Calculated properties

| Compound | Space group | Case | Method | Remark | Result |
|---|---|---|---|---|---|
| cubic Ir | Fm-3m | W randomly substituted for Ir, N_defects/N_sites = 12.0/100 | DFT (PBEsol) | - | density of states at the Fermi level 0.81 states/(eV atom) |
| GaN | - | calcium–beryllium complex (Ca_Ga–Be_Ga), lowest formation energy configuration for each q | DD-r2SCAN | not checked against measurements | lowest principal value of the elastic dipole (positive if it expands the crystal) (charge 0) -0.3 eV; middle principal value of the elastic dipole (positive if it expands the crystal) (charge 0) 4.2 eV; highest principal value of the elastic dipole (positive if it expands the crystal) (charge 0) 12.4 eV |
| gaseous Ni(N2) | - | name: (dinitrogen)nickel | binary-encounter-Bethe (BEB) theory on G0W0 levels//ωB97X-D3(BJ) | not checked against measurements | electron-impact ionization rate coefficient (Maxwellian electrons, kT = 2 eV) 9.5e-16 m³/s; electron-impact ionization rate coefficient (Maxwellian electrons, kT = 3 eV) 4.4e-15 m³/s; electron-impact ionization rate coefficient (Maxwellian electrons, kT = 5 eV) 1.8e-14 m³/s; electron-impact ionization rate coefficient (Maxwellian electrons, kT = 10 eV) 6.8e-14 m³/s |
| MgO | Fm-3m | N on O's site next to a vacancy of Mg, charge -1, spin 1, about C2v symmetry, nucleus: O with 5 Mg at 1.99 to 2.06 Å, 3.05 Å from the atom with the most spin, mean of 4 alike | r2SCAN on HSE06 geometries | in a test radical the isotropic part was over 25% off the all-electron value | isotropic ¹⁷O hyperfine coupling a -3.30 MHz; axial ¹⁷O hyperfine coupling b (A∥ = a + 2b) -3.06 MHz |
| H2O* → OH* + H* on the Si-terminated MnP-type RhSi(011) surface (b < a < c setting) with 12.6 Si nm⁻² preadsorbed | - | lateral cell area: 1.58 nm² | r2SCAN+rVV10//rev-vdW-DF2 | the same calculation in rev-vdW-DF2 missed its lab check on clean surfaces' barriers; the surface itself rearranges; the layer rearranges into a higher form than its reference, and a lower one may exist; the search may have missed a lower arrangement of the layer | activation barrier from the adsorbed reactant 0.17 eV; reverse activation barrier from the separately adsorbed products 1.35 eV; energy of the transition state relative to the gas-phase reactant -0.44 eV; energy of the transition state less that on the clean surface, both relative to the gas 0.02 eV |
| Ca-doped polar orthorhombic ZrO2 (Pca2₁) with Ca on 6.25% of cation sites and charge-compensating vacancies on 3.12% of O sites | - | (111) thin film under 0% biaxial strain, one quasirandom Zr30Ca2O62 supercell | DFT (r2SCAN) | not checked against measurements; the polar phase is strongly distorted | mean static permittivity (at fixed strain) 32.5; static permittivity normal to the film (at fixed strain) 33.9; mean optical permittivity 4.90; static permittivity along the long axis a (at fixed strain) 23.7; static permittivity along b (at fixed strain) 31.5; static permittivity along the polar axis c (at fixed strain) 42.2 |
| baddeleyite-type HfO2 | - | tungsten–scandium complex (W_Hf–Sc_Hf), lowest formation energy configuration for each q | DD-r2SCAN | not checked against measurements | transition level above valence band (0/-1) 4.06 eV; pressure coefficient of the transition level's height above the valence band (0/-1) 20 meV/GPa; pressure coefficient of the transition level's depth below the conduction band (0/-1) -13 meV/GPa |
| amorphous In-Ga-Zn oxide (In:Ga:Zn = 3:2:1) | - | O atom (neighbours Ga at 1.81 Å (which has 4 O), In at 2.10 Å (5 O), In at 2.18 Å (5 O), In at 2.61 Å (6 O)), defect-free, quenched sample 1, 1 eV broadening, energy scale calibrated to ZnO's measured peak | LAK with a full core hole on r2SCAN geometries | such values missed their lab check; a learned potential made the glass | onset of the O K-edge absorption (where the cross-section reaches 0.25 Mb) 531.89 eV; centroid of the O K-edge absorption (over 528 to 548 eV) 538.72 eV; peak energy of the O K-edge absorption (1st of 4 peaks) 533.7 eV; peak energy of the O K-edge absorption (2nd of 4 peaks) 536.8 eV; peak energy of the O K-edge absorption (3rd of 4 peaks) 540.5 eV; peak energy of the O K-edge absorption (4th of 4 peaks) 543.2 eV |
| reaction Zr(N(CH3)2)2* + H* → Zr(N(CH3)2)* + HN(CH3)2* on Al-terminated D023-ZrAl3(110) | - | - | harmonic transition-state theory on r2SCAN+rVV10//rev-vdW-DF2 | the same calculation in rev-vdW-DF2 missed its lab check on barriers; the saddle is only one stage's, and another may be higher; DFT didn't follow the whole path | log10 of the forward rate constant in s⁻¹ (200 °C, per site at unit coverages) -3.5; log10 of the forward rate constant in s⁻¹ (300 °C, per site at unit coverages) -0.4; log10 of the forward rate constant in s⁻¹ (400 °C, per site at unit coverages) 1.8; log10 of the backward rate constant in s⁻¹ (300 °C, per site at unit coverages) 6.0 |
| silicon-rich amorphous SiN:H network in which H makes up 13% of the atoms (Si52N56H16 cell) | - | one H2 molecule | transition-state theory on r2SCAN+rVV10 | not checked against measurements; the glass is a bond-switching model; uncertain by an order of magnitude or more; a real film may be far more permeable; in some cells what the saddle joins is unconfirmed, or a lower path may be missing, or the top is approximate, as no saddle converged | log10 of the permeability in mol/(m s Pa) (dilute gas, 25 °C, median over 5 cells) -42.2; log10 of the permeability in mol/(m s Pa) (dilute gas, 200 °C, median over 5 cells) -31.5; log10 of the permeability in mol/(m s Pa) (dilute gas, 400 °C, median over 5 cells) -26.1 |
| pristine (110) face of RuAl | - | ordered monolayer of the phosphonic acid C12H11O3P (R-PO(OH)2 → RPO3H* + ½ H2, R = biphenyl-4-yl) | BEEF-vdW on rev-vdW-DF2 geometries | not checked against measurements; r2SCAN+rVV10's magnetism here may be an artefact; a small difference, which magnifies errors | reaction energy per added molecule (on going from 3.19 to 3.99 per nm², negative if favourable) -1.8 eV |
| bond scission HCHO(a) → CH2(a) + O(a) on Mo(110) with an ethylbenzene adlayer of 1.7 molecules/nm² | - | 1.75 nm² cell, PhEt: ethylbenzene | r2SCAN+rVV10//rev-vdW-DF2 | the same calculation in rev-vdW-DF2 missed its lab check on clean surfaces' barriers; the search may have missed a lower arrangement of the layer | activation barrier from the adsorbed reactant 0.47 eV; reverse activation barrier from the separately adsorbed products 2.23 eV |